DFT results

1. Y6TaO12 (R-3): DFT (LDA) (remark: doubtful: it includes the strain energy of another functional's geometry) E_form -3.8 eV atom⁻¹
2. 2H-NbS2 (P63/mmc), rhodium replacing niobium, 1 of 8 replaced: AM05+U+SOC density of states N(E) averaged over approximately EF ± 0.4 eV 0.460 states/eV per atom
3. PdNi2Sn4(110) surface (C2/m), 7.8-Å-thick slab: DFT-PBEsol density of states N(E) averaged over approximately EF ± 0.2 eV 0.622 states/eV per atom
4. TiHf2TaSe8 (P2/m), antimony replacing selenium (site 2 of 4), 1 of 16 replaced: HSE06+D3(BJ) density of states N(E) averaged over approximately EF ± 0.4 eV 0.237 states/eV per atom